MgCp2 adsorbed on a free monolayer of WSe2, adsorbed without dissociation, 0.66/nm²; HSE06-D3//r2SCAN+rVV10 (remark: not checked against measurements); adsorption energy (negative if bound): -0.70 eV
(benzene)(1,3-cyclohexadiene)ruthenium adsorbed on β-Si3N4(0001) with 6.0 NH2 and 6.0 NH per nm², adsorbed without dissociation, 0.67/nm²; HSE06-D3//r2SCAN+rVV10 (remark: not checked against measurements); adsorption energy (negative if bound): -0.73 eV
CH$_{3}$CH(CH$_{3}$)NC(CH$_{3}$)NC(CH$_{3}$)CH$_{3}$* on Al/Ni-terminated NiAl(110); r2SCAN+rVV10//rev-vdW-DF2 (remark: the same calculation in rev-vdW-DF2 missed its lab check); adsorption energy (negative if bound): -1.94 eV; formation energy (against CH4(g), NH3(g) and H2(g)): 7.01 eV
Ni(PF3)4 adsorbed on α-cristobalite SiO2(101) with 4.9 single silanols per nm², coverage 0.61 per nm², intact; r2SCAN+rVV10 (remark: this method missed its lab check); adsorption energy (negative if bound): -0.76 eV
atomic Cl adsorbed on bare β-Ga$_{2}$O$_{3}$(010), adsorbate surface density 0.73 × 10¹⁸ m⁻²; r2SCAN+rVV10 (remark: not checked against measurements; the gap nearly closes, so it's sensitive to the cell and method; the surface is metastable, as it has a lower form); adsorption energy (negative if bound): -2.77 eV; adsorption energy (against half a free Cl2 molecule): -1.46 eV
HBr precursor or reactant on a fluorinated monoclinic HfO$_{2}$($\bar{1}$11) surface with 18.3 fluorine atoms per nm², adsorbed without dissociation, 0.76/nm²; RPA@PBEsol//r2SCAN+rVV10 (remark: not checked against measurements; the surface is metastable, as it has a lower form); adsorption energy (negative if bound): -0.27 eV
CO2 adsorbed on Si-terminated IrSi(011) (axes b < a < c); RPBE//rev-vdW-DF2 (remark: the same calculation in rev-vdW-DF2 missed its lab check); adsorption energy (negative if bound): -0.30 eV; formation energy (against H2O(g), CH4(g) and H2(g)): 1.72 eV
HF adsorbed on Si$_{0.5}$Ge$_{0.5}$(100) terminated by OH at every dimer Si and H at every dimer Ge, on alternating sides of the row, adsorbed without dissociation, 0.82/nm²; r2SCAN+rVV10 (remark: not checked against measurements; one random arrangement of the alloy); adsorption energy (negative if bound): -0.72 eV
CH$_{4}$ adsorbed on the clean Cu$_{2}$O(111) surface, adsorbed without dissociation, 0.81/nm²; rev-vdW-DF2//r2SCAN+rVV10 (remark: distant slab atoms move, so it may depend on the cell's size; the surface is metastable, as it has a lower form); adsorption energy (negative if bound): -0.24 eV
NH$_{3}$/Si(111):OH, with each top-layer Si bonded to a single OH, adsorbed without dissociation, 0.87/nm²; HSE06-D3//r2SCAN+rVV10 (remark: not checked against measurements; an idealized termination); adsorption energy (negative if bound): -0.73 eV
BCl$_{3}$ adsorbate on (2×1)-reconstructed diamond(100) terminated by one H per surface dimer atom, adsorbed without dissociation, 0.99/nm²; HSE06-D3//r2SCAN+rVV10 (remark: not checked against measurements); adsorption energy (negative if bound): -0.36 eV
adsorbed CH$_{3}$C(CH$_{2}$)CH$_{3}$ on the Al-terminated γ-TiAl(110) surface; RPBE//rev-vdW-DF2 (remark: the same calculation in rev-vdW-DF2 missed its lab check); adsorption energy (negative if bound): 0.09 eV; formation energy (against CH4(g) and H2(g)): 3.76 eV